Formula	System	Theory	Remark	Result
(Y, Ta) co-doped SrZrO3 perovskite (1 Y and 1 Ta on Zr sites per 8 f.u.)	zero-stress geometry in P-1, lowest-energy atomic arrangement found, axes chosen so that apc ≤ bpc ≤ cpc	r2SCAN+rVV10	not checked against measurements	unit-cell dimension a 4.099 angstrom; unit-cell dimension b 4.106 angstrom; length of lattice vector c 4.113 angstrom; V/Z 69.21 Å³; average cation–anion–cation bond angle between linked octahedra 155.1 °; largest absolute difference between a cell angle and 90° 0.5 °
hydroxylated β-Ga2O3(010) surface with 5.8 terminal and 5.8 bridging OH groups per nm²	N atom (in C6H18N3Ti; bonded to 2 C and Ti; one of 2 alike) of the adsorbed product of the step O-H* + Ti(NMe2)4 → O-Ti(NMe2)3* + HNMe2, coverage 0.73 × 10¹⁴ cm⁻²	HSE06 ΔSCF on r2SCAN+rVV10 geometries	not checked against measurements; the product may have lower forms	shift in nitrogen 1s binding energy from that of nitrogen bonded to 2 C and Ti in gaseous tetrakis(dimethylamino)titanium -0.17 eV
Y-doped 180° (010) domain wall (Y on the Hf site) in the polar orthorhombic Pca2_1 phase of HfO2	with the tetragonal pattern reversed and the polar layers in register, which is locally Pbca, at -2% biaxial strain across the polar axis, charge -1, defect at (0, 0, 0) of the non-polar parent's cell, one defect per 52 Å² of wall, wall moving with oxygen crossing the cation plane	r2SCAN on r2SCAN+rVV10 geometries	not checked against measurements	intrinsic domain-wall motion barrier (no defect) for the same wall area 0.758 eV
amorphous oxide of In and Ga in the atomic ratio 3:1	In atom (bonded to 5 O; to 6 O without the defect; 2.47 Å from the defect) at an O vacancy holding two H (charge +2; as one H on metal and a hydroxyl; the missing O was bonded to 4 In; nearest metals In at 2.2 Å, In at 2.2 Å, In at 2.2 Å, In at 2.7 Å and In at 3.8 Å)	r2SCAN	such values missed their lab check, which had only other elements; a learned potential made the glass	¹¹⁵In quadrupolar coupling constant C_Q -214 MHz; quadrupole asymmetry parameter η 0.71
amorphous indium gallium zinc oxide with an atomic ratio of In:Ga:Zn = 3:2:1	Zn atom (bonded to 4 O and 1 H; to 4 O without the defect; 1.82 Å from the defect) at interstitial H (charge -1; as H on metal; nearest metals Ga at 1.6 Å, Zn at 1.8 Å, Ga at 2.9 Å, Ga at 3.2 Å and In at 3.4 Å)	r2SCAN	not checked against measurements; a learned potential made the glass; usually not the lowest form at this charge; without the cell's charged background, about 0.2 eV higher per unit of positive charge; with the core hole its sign may differ	Zn 1s binding energy shift in the initial-state approximation, relative to the Zn mean in the pristine film 0.14 eV; initial-state chemical shift of the Zn 1s XPS binding energy from the same atom's defect-free value -0.01 eV
OH-covered wurtzite ZnO(0001) with 5.6 bridging OH groups per nm²	reaction O-InEt2* + H2O → O-InEt(OH)* + C2H6 (co-reactant's ligand exchange; following O-H* + InEt3 → O-InEt2* + C2H6; the grafted In is bonded to one O and one OH of the surface), 1.08 nm² surface cell	r2SCAN+rVV10	not checked against measurements; the polar slab has an unscreened field	E_ads before reaction (negative = bound) -1.43 eV; reaction energy after desorption of the gaseous product, relative to the separated reactants -1.02 eV; reaction energy at the most stable site found, from separated reactants to separated products -1.13 eV; energy change from separated reactants to products still adsorbed on the surface -1.41 eV; E_des of the gaseous product 0.39 eV
Cl loss from SiHCl3* to give SiHCl2* and Cl* on the Si-terminated (112) facet of tetragonal-phase MoSi2 already carrying 19.4 Mo adatoms per nm²	surface cell area 1.24 nm²	optB88-vdW//rev-vdW-DF2	the same calculation in rev-vdW-DF2 missed its lab check on clean surfaces' barriers; no saddle was found on the path; it binds differently on the clean surface; further bonds break past the saddle	ΔE_max of the proposed path (covered − clean surface, gas-phase reference) -1.08 eV
aminated monoclinic HfO2(001), with 3.8 bridging NH2 and 3.8 bridging OH per nm², then modified (added HF: 0.9 per nm²)	recoil ejection of F from the surface, 1.06 nm² slab at 0 K, F launched at 10.18 eV along the outward normal from 1.60 Å below the top atom, 2 bonds to substrate Hf, single run	r2SCAN molecular dynamics	the fragment may still share charge with the slab where its flight was stopped	force on fluorine directed back towards the surface at 42.93 fs 1.00 eV/Å; force on fluorine directed back towards the surface at 49.37 fs 0.85 eV/Å; force on fluorine directed back towards the surface at 57.42 fs 0.75 eV/Å; force on fluorine directed back towards the surface at 65.81 fs 0.51 eV/Å; force on fluorine directed back towards the surface at 74.47 fs 0.46 eV/Å
the reaction BH3* → BH2* + H* on Mo(321) precovered with 7.2 Br per nm²	1.11 nm² cell	RPBE//rev-vdW-DF2	not checked against measurements	ΔEr (each adsorbed species calculated separately) -0.51 eV
bare Si0.5Ge0.5(100) in the p(2×2) buckled-dimer reconstruction	Ga atom (in C2H6Ga; bonded to 2 C, and to Ge of the surface) of reacted GaMe3 (split into C2H6Ga (on Ge) and CH3 (on Si)), coverage 0.82 × 10¹⁴ cm⁻²	r2SCAN+rVV10	one random arrangement of the alloy; other products may be lower	bond length d(Ga-C) 1.96 angstrom; Ga–Ge(surf) bond length 2.41 angstrom; vertical distance above the highest heavy atom of the adsorbate-free surface 1.5 angstrom
zircon-type HfSiO4	P_Si-Y_Hf pair, charge +1, spin 1/2, about Cs symmetry, nucleus: O with 1 Si at 1.60 Å and 2 Hf at 2.13 to 2.29 Å, 2.67 Å from the atom with the most spin, mean of 2 alike	PBEsol on HSE06 geometries	-	¹⁷O A_iso -1.37 MHz; ¹⁷O dipolar hyperfine coupling T (A∥ = a_iso + 2T) -8.58 MHz; integrated spin magnetization in the atom's Voronoi volume 0.054 electrons
β-phase Si3N4(0001) with NH2 at 6.0 and NH at 6.0 per nm², following replacement of 6.0 NH2 per nm² with Cl	one impact of a neutral 25 eV Ar atom, incident at 0° to the surface normal, trajectory 0.08 Å from H (height 0.7 Å above the top) and 0.49 Å from N (depth 0.1 Å below the top), 0 K slab	r2SCAN molecular dynamics	one trajectory, not a mean	final kinetic energy Ek of the atoms left behind after a 293 fs simulation 4.35 eV; ΔE_pot at end of run (293 fs) 6.29 eV; accumulated damping loss E_damp to the surrounding solid at the last time step (t = 293 fs) 10.58 eV
OH- and H-passivated Si(100)-2×1 (one of each per dimer, OH lining one side of the row and H the other)	F atom (in a molecule with no bond to the surface; bonded to C; one of 3 alike) of intact adsorbed CF3COOH, coverage 0.85 × 10¹⁴ cm⁻²	HSE06 ΔSCF on r2SCAN+rVV10 geometries	not checked against measurements; the surface is metastable, as it has a lower form; at best metastable, as a reacted form is lower	F 1s XPS chemical shift referenced to the F atom bonded to C in the free CF3COOH molecule -1.41 eV
amorphous In-Ga-Zn oxide (In:Ga:Zn = 3:1:1)	O atom (bonded to 2 In and 1 Ga; 3.75 Å from the defect) at an O vacancy (charge 0; the missing O was bonded to 2 In and 2 Zn; nearest metals Zn at 1.6 Å, Zn at 1.8 Å, In at 1.8 Å, In at 2.5 Å and Zn at 3.7 Å)	r2SCAN	not checked against measurements; a learned potential made the glass; with the core hole its sign may differ	O 1s binding energy shift in the initial-state approximation, relative to the O mean in the pristine film 0.24 eV; initial-state chemical shift of the O 1s XPS binding energy from the same atom's defect-free value 0.03 eV
normal Si-O bond near the interface of a-Y2O3 on a-SiO2	0.7 Å into the amorphous SiO2 from interface 1, total charge 0, reaction: among the atoms of Si-O + a free H atom, a step that breaks Y-O, Y-O and Si-O and forms Y-O, Y-O, Y-O and O-H	HISS + transition-state theory with a kT/h prefactor	one path at one site in one model; a more direct path may be much lower; an end point may not be fully relaxed; may include a change elsewhere in the stack; not checked against measurements	log10 of the ZPE-corrected forward rate constant in s⁻¹ at 125 °C -4.3; log10 of the ZPE-corrected forward rate constant in s⁻¹ at 400 °C 3.0; log10 of the ZPE-corrected reverse rate constant in s⁻¹ at 125 °C -8.7; log10 of the ZPE-corrected reverse rate constant in s⁻¹ at 400 °C 0.4
AsGaIn≡As• near Al2O3 on As-terminated In0.5Ga0.5As(001)	1.4 Å into the In0.5Ga0.5As from interface 2, the lower As-terminated (001) face of In0.5Ga0.5As against Al2O3, total charge 0, reaction: among the atoms of As-Cl + H2O, a step that breaks As-Cl, Al-O, Al-O and O-H and forms As-O, O-H, O-Al, Al-Cl and Al-O	RPBE	one path at one site in one model; an end point may not be fully relaxed; the path dips below its start; not checked against measurements	E_rel of the initial state (ref. charge-neutral passivated site alone and free H2O) 0.06 eV
gas-phase reaction Fe(CO)3(pyridine) + e⁻ → Fe(CO)3⁻ + pyridine⁺ + e⁻	py: pyridine	ωB97M-V//ωB97X-D3(BJ)	not checked against measurements; far from the other functionals; a ground state's spin is unsure	thermodynamic threshold (T = 0 K) 9.08 eV
α-cristobalite SiO2(101) surface with 4.9 single silanol groups per nm²	loss peak (mostly the O-H stretch of weakly hydrogen-bonded OH bonded to Si; the lower in wavenumber of 2 such) in the infrared difference spectrum (after less before, reacting groups only, field normal to the surface, 20 cm-1 line width) of the step Mo(CO)6 → Mo(CO)5* + CO, cell area 1.6 nm²	r2SCAN+rVV10	such values missed their lab check in r2SCAN+rVV10; the product may have lower forms	harmonic normal-mode frequency 3693 cm-1
Hf0.5Zr0.5O2 in the polar orthorhombic (Pca2₁) phase with anion-site N (3.12%) and compensating vacancies on 1.56% of the O sites	on a (111) polar-phase template at -2% epitaxial strain, in its own energetically favored orientation, one Hf16Zr16O61N2 quasirandom configuration	r2SCAN+rVV10	-	mean net Bader charge of Hf 2.71 e; mean net Bader charge of Zr 2.67 e; mean net Bader charge of O -1.35 e; mean net Bader charge of N -1.71 e
the gas-phase dissociation NbCl5(SMe2) → NbCl5 + Me2S	-	PBE0-D3(BJ)//ωB97X-D3(BJ)	not checked against measurements	bond strength (BDE, 0 K) 0.89 eV
α-PdCl2(110) slab	reaction Pd(DME)* + 2 Cl* → Pd vacancy + PdCl2(DME)(g) (DME = 1,2-dimethoxyethane) at a top Pd atom (originally bonded to 4 Cl), 1.55 nm² surface cell	HSE06-D3(BJ)//r2SCAN+rVV10	not checked against measurements; a state may be metastable	etch product desorption energy 3.32 eV
F loss from WF6* to give WF5* and F* on the Si-terminated (112) facet of tetragonal-phase WSi2 already carrying 18.5 W adatoms per nm²	surface cell area 1.24 nm²	r2SCAN+rVV10//rev-vdW-DF2	the same calculation in rev-vdW-DF2 missed its lab check on clean surfaces' barriers; an adsorbed state may be short-lived; it may split as it lands; the layer is metastable; only an estimate, as no saddle converged	activation barrier relative to the adsorbed reactant 0.05 eV
Li/Ta co-substituted AlN in the layered hexagonal phase, kept flat, with cation-site fractions of 12.5% and 12.5%, respectively	zero external stress, random alloy modelled by one Al36Li6Ta6N48 SQS	r2SCAN	not checked against measurements	energy relative to the wurtzite phase 51.1 meV per formula unit
alpha-GaN	Ge_Ga-Li_Ga pair, charge +1, spin 1, about C1 symmetry, nucleus: N with 3 Ga at 1.95 to 1.96 Å and 1 Li at 2.22 Å, 3.54 Å from the atom with the most spin	r2SCAN on HSE06 geometries	-	¹⁴N NQCC 3.31 MHz; integrated spin magnetization in the atom's Voronoi volume 0.650 electrons
amorphous In-Ga oxide (In:Ga = 1:2)	Ga atom (bonded to 4 O; to 5 O without the defect; 2.40 Å from the defect) at an O vacancy (charge 0; the missing O was bonded to 1 In and 2 Ga; nearest metals Ga at 1.5 Å, In at 1.9 Å, Ga at 2.4 Å, In at 3.2 Å and Ga at 3.6 Å)	r2SCAN	not checked against measurements; a learned potential made the glass; with the core hole its sign may differ	Ga 1s binding energy shift in the initial-state approximation, relative to the Ga mean in the pristine film -0.04 eV; initial-state chemical shift of the Ga 1s XPS binding energy from the same atom's defect-free value 0.01 eV
interstitial O near SiO2 on the (0001)/(000-1) faces of 4H-SiC, model 3	interface 1 of SiO2 on Si-face 4H-SiC (0001), 4.6 Å into the 4H-SiC, coordinated by 1 C and 1 Si in charge state 0 and by 3 Si in charge state -2	HSE06	one site in one model	total spin magnetic moment (q = -2) 0.00 μB; shortest bond length of the O atom, to Si, charge state -2 1.717 angstrom; IAO atomic charge of O for the defect in charge state -2 -0.97 e
Mn-doped Σ9 (114)[1-10] symmetric tilt grain boundary in fcc Rh	Rh-site substitution, solute areal density 0.82 nm⁻²	LDA	-	Mn solute magnetic moment 3.41 μB
P4mm PbTiO3(001) ferroelectric capacitor with RuO2-terminated SrRuO3(001) top and bottom electrodes in short circuit	17 cation planes thick, ending in PbO, cubic perovskite SrRuO3 strained to fit the film, abrupt single-domain model, with La in place of all the outermost cations at its top interface, polarized away from the top interface, reached by spontaneous reversal from the opposite polarity, planes counted from the interface that the polarization points away from	r2SCAN+rVV10	not checked against measurements	polar cation–anion offset (out of plane, cation plane no. 1) 0.07 angstrom; polar cation–anion offset (out of plane, cation plane no. 2) 0.30 angstrom; polar cation–anion offset (out of plane, cation plane no. 3) 0.39 angstrom; polar cation–anion offset (out of plane, cation plane no. 4) 0.28 angstrom; polar cation–anion offset (out of plane, cation plane no. 5) 0.38 angstrom; polar cation–anion offset (out of plane, cation plane no. 6) 0.29 angstrom
B1 MgO	B_Mg defect, spin magnetic moments of 0 and 1 μB in charge states +1 and 0, respectively	r2SCAN	from an extrapolated curve; such barriers missed their lab check, and real ones can be far lower	height of the crossing point above the initial-state minimum in the configuration coordinate diagram, electron capture at q = +1 0.11 eV; Eb (Marcus), electron capture, q = +1 0.11 eV; hole capture barrier from Marcus theory (initial charge state 0) 1.11 eV
Ni(CH2CHCH2)2 adsorbed on Ni/Si-terminated NiSi(111) precovered with 1.7 CH2CHCH2 per nm²	1.16 nm² cell	optB88-vdW//rev-vdW-DF2	the same calculation in rev-vdW-DF2 missed its lab check on clean surfaces; the layer rearranges into a higher form than its reference, and a lower one may exist	ΔE_ads (negative for stable adsorption) -2.16 eV
amorphous indium gallium zinc oxide with an atomic ratio of In:Ga:Zn = 2:3:1	Ga atom (bonded to 5 O; 3.97 Å from the defect) at an O vacancy holding one H (charge -1; as H on metal; the missing O was bonded to 3 In; nearest metals In at 1.8 Å, In at 2.3 Å, In at 2.5 Å, Zn at 2.9 Å and Ga at 3.0 Å)	r2SCAN	not checked against measurements; a learned potential made the glass; metals trap two of the electrons, and in HSE06 such forms are almost never as stable as charge +1; without the cell's charged background, about 0.2 eV higher per unit of positive charge; with the core hole its sign may differ	Ga 1s binding energy shift in the initial-state approximation, relative to the Ga mean in the pristine film -0.52 eV; initial-state chemical shift of the Ga 1s XPS binding energy from the same atom's defect-free value 0.08 eV
bare Ge(100), with buckled dimers (p(2×2))	intact adsorbed TaCl5, coverage 0.78 per nm²	r2SCAN on r2SCAN+rVV10 geometries	-	E_vac(with adsorbate) − E_vac(without adsorbate) 0.31 eV